Simulation summary

Task: estimate the DFT (PBEsol) result for BaGe3O4 (space group P-62c).
Answer: volume 16.5 Å3/atom

Q: What does rVV10 give for monoclinic C₂H₈N₂ (space group P2₁/c) (at 4 GPa)?
A: The calculated electronic band gap is 4.46 eV.